With r²SCAN, we obtain for NbTiC in P3m1 a formation energy from the elements of -0.6 eV/atom.
With r²SCAN, we obtain for Ta₅C₂PS₂ in P3m1 a net spin moment of 0.0 μB per atom.
Calculations on lead metatantalate (PbTa₂O₆) in R3m with r²SCAN yield a net spin moment of 0.0 μB per atom.
Calculations on GaIr₂Nb₂Ge in P-4m2 with GGA-PBE yield a calculated density of 10.78 g cm⁻³, an energy relative to the most stable decomposition products of 46 meV/atom, a cohesive energy Ec of 6.33 eV/atom and an electronic density of states at the Fermi level N(EF) of 1.01 per eV per atom.
Calculations on ZnTe in F-43m (gap: HSE06, wavelength: 589, thickness: 500) with PBE with spin-orbit coupling, by independent particles and with the shift to HSE06's gap yield an electronic part of the relative permittivity at the IPA level with spin-orbit effects of 7.79.
With GGA-PBE, we obtain for IrMn in P6₃/mmc a largest site-resolved magnetic moment of 2.92 μ_B, a μ_0M_s of 0.00 T, an absolute value of the spin polarization at EF of 0.0 % and an energy change from FM to the most stable non-FM ordering of -197 meV per magnetic atom.
With GGA-PBEsol, we obtain for NaTaNi2Sb2 in R3m a cell volume per atom of 18 A^3/atom.
With HSE, we obtain for WSeBr₄ in P-1 a computed band gap Eg of 1.9 eV.
Calculations on Ta₃C₂N in P6₃/mmc with r²SCAN yield a cell volume per atom of 11 A^3/atom.
Calculations on cesium tetrafluoroaurate (CsAuF₄) in Immm with HSE yield a computed band gap Eg of 4.6 eV.
With r²SCAN, we obtain for Zr2Cu6Be11 in R-3m a formation energy from the elements of -0.2 eV/atom.
Calculations on Li2NiAlO4 in P-1 with r²SCAN+U yield a net spin moment of 0.0 μB per atom.